Computed values

Formula	Space group	experimental value	Functional	Result
ZnAs₂O₄	P4₂/mbc	ZnAs2O4 (leiteite, P21/c): refractive index 1.87 (single crystal, at 589 nm, least principal value)	r2SCAN shifted to the HSE06 gap	static refractive index n(0) 1.95; optical dielectric constant 3.81; refractive index at 589 nm 2.00; Δn(λ → ∞) 0.096; birefringence at 589 nm 0.107; Abbe number 27
FePt₂Ag	R3̄m	-	r2SCAN meta-GGA	absolute local spin moment on Fe including SOC 3.25 Bohr magnetons; absolute local spin moment on Pt including SOC 0.26 Bohr magnetons; net μ_spin (SOC) 3.66 μB per formula unit